Calculated properties

PBE0-D3(BJ)//ωB97X-D3(BJ) gives gaseous TeO2(OH) (name: hydroxodioxotellurium) (remark: not checked against measurements) a vertical IE of 10.51 eV, an adiabatic ionization energy (AIE) including structural rearrangement of the cation of 9.35 eV, a vertical electron affinity of 3.45 eV, an electron affinity E(optimized neutral) − E(optimized anion) of 3.85 eV and a vertical photodetachment energy of the anion of 3.97 eV.
ωB97M-V//ωB97X-D3(BJ) predicts that gaseous Si(NMe2)3 (name: tris(dimethylamido)silicon) (remark: not checked against measurements) has a vertical IE of 6.04 eV, an adiabatic IE of 4.78 eV, a vertical electron affinity of 0.10 eV, an electron affinity E(optimized neutral) − E(optimized anion) of 1.13 eV and a vertical photodetachment energy of the anion of 1.87 eV.
B2GP-PLYP-D3(BJ)//ωB97X-D3(BJ) gives gaseous Nb(NtBu)F3 (name: (tert-butylimido)trifluoroniobium) (remark: not checked against measurements) a vertical IE of 10.28 eV, an adiabatic IE of 9.60 eV, an electron affinity E(optimized neutral) − E(optimized anion) of 0.67 eV and a vertical photodetachment energy of the anion of 1.71 eV.
ωB97M-V//ωB97X-D3(BJ) predicts that gaseous AgCp (name: (cyclopentadienyl)silver) (remark: not checked against measurements) has a vertical IE of 7.40 eV, an adiabatic IE of 7.08 eV, a vertical electron affinity of 1.05 eV, an electron affinity E(optimized neutral) − E(optimized anion) of 1.22 eV and a vertical photodetachment energy of the anion of 1.40 eV.
PBE0-D3(BJ)//ωB97X-D3(BJ) gives gaseous InH2(NHtBu) (name: (tert-butylamido)dihydridoindium) (remark: not checked against measurements) a vertical IE of 8.05 eV, an adiabatic IE of 7.50 eV, an electron affinity E(optimized neutral) − E(optimized anion) of 0.43 eV and a vertical photodetachment energy of the anion of 1.14 eV.
CCSD(T)//ωB97X-D3(BJ) predicts that gaseous Rh(NH2)3 (name: triamidorhodium) (remark: not checked against measurements) has a vertical IE of 7.90 eV, an adiabatic IE of 7.93 eV, an electron affinity E(optimized neutral) − E(optimized anion) of 0.63 eV and a vertical photodetachment energy of the anion of 1.68 eV.
r2SCAN-D4//ωB97X-D3(BJ) predicts that gaseous MgClBr (name: bromochloromagnesium) (remark: this method's mean absolute error is over its lab check's limit) has a vertical IE of 10.41 eV.
PBE0-D3(BJ)//ωB97X-D3(BJ) predicts that gaseous MoO2Cl2(NMe3) (name: dichlorodioxo(trimethylamine)molybdenum) (remark: not checked against measurements) has a vertical IE of 10.24 eV, an adiabatic ionisation potential (AIP) for forming the cation as weakly bound fragments of 8.01 eV, a vertical electron affinity of 1.68 eV, an electron affinity E(optimized neutral) − E(optimized anion) of 2.22 eV and a vertical photodetachment energy of the anion of 2.57 eV.
PBE0-D3(BJ)//ωB97X-D3(BJ) gives gaseous CH2ClCH2Cl (name: 1,2-dichloroethane) a vertical IE of 10.78 eV and an adiabatic IE of 10.36 eV.
B2GP-PLYP-D3(BJ)//ωB97X-D3(BJ) gives gaseous PFBr2 (name: dibromofluorophosphine) a vertical IE of 10.22 eV.
B2GP-PLYP-D3(BJ)//ωB97X-D3(BJ) predicts that gaseous SnH3(CF3) (name: trihydrido(trifluoromethyl)tin) (remark: not checked against measurements) has a vertical IE of 11.29 eV, an adiabatic IE of 9.89 eV, an electron affinity E(optimized neutral) − E(optimized anion) of 0.19 eV and a vertical photodetachment energy of the anion of 1.90 eV.
r2SCAN-D4//ωB97X-D3(BJ) gives gaseous GeCl2(NH2) (name: amidodichlorogermanium) (remark: not checked against measurements) a vertical IE of 8.75 eV, an adiabatic IE of 7.81 eV, a vertical electron affinity of 1.92 eV, an electron affinity E(optimized neutral) − E(optimized anion) of 2.94 eV and a vertical photodetachment energy of the anion of 3.80 eV.